Calculated properties

compound & symmetry & theory & result \\
\hline
Cr4MnMgO8 & F-43m, cubic & r²SCAN+U & largest longitudinal piezoelectric strain coefficient 0.2 pC/N; largest longitudinal piezoelectric stress coefficient 0.03 C/m²; largest transverse coefficient e31,f of a clamped film 0.03 C/m²; hydrostatic piezoelectric coefficient 0.0 pC/N; largest piezoelectric shear coefficient 0.3 pC/N \\
KNa2GdBr6 & R3 & r²SCAN+rVV10 & largest longitudinal piezoelectric strain coefficient 11.5 pC/N; largest longitudinal piezoelectric stress coefficient 0.15 C/m²; largest transverse coefficient e31,f of a clamped film 0.12 C/m²; hydrostatic piezoelectric coefficient 3.3 pC/N; least principal strain coefficient in a field along the polar axis -4.1 pC/N; largest piezoelectric shear coefficient 12.8 pC/N \\
defect chalcopyrite manganese selenogallate & - & r²SCAN & largest longitudinal piezoelectric strain coefficient 1.3 pC/N; largest longitudinal piezoelectric stress coefficient 0.07 C/m²; largest transverse coefficient e31,f of a clamped film 0.11 C/m²; hydrostatic piezoelectric coefficient 0.0 pC/N; largest piezoelectric shear coefficient 4.3 pC/N \\
Gd3AlO6 & Cmc21 & r²SCAN+rVV10 & largest longitudinal piezoelectric strain coefficient 2.32 pC/N; largest longitudinal piezoelectric stress coefficient 0.23 C/m²; largest transverse coefficient e31,f of a clamped film 0.37 C/m²; hydrostatic piezoelectric coefficient 0.7 pC/N; least principal strain coefficient in a field along the polar axis -1.0 pC/N; largest piezoelectric shear coefficient 5.7 pC/N \\